DFT results

[HLE16] Rb2FeSe2 [Ibam]: calculated band gap = 0.74 eV
[HSE03] KAgHgS2 [P-1]: calculated band gap = 1.11 eV
[rev-vdW-DF2] ZrTaSn2S8 [P2/m], (100) plane strained biaxially by +2.4%: calculated band gap = 0.00 eV
[HSE06 hybrid DFT] BaAg2GeS3Se [P2_1], (100) biaxial strain, ε∥ = -3%, ε⊥ = 0: calculated band gap = 1.57 eV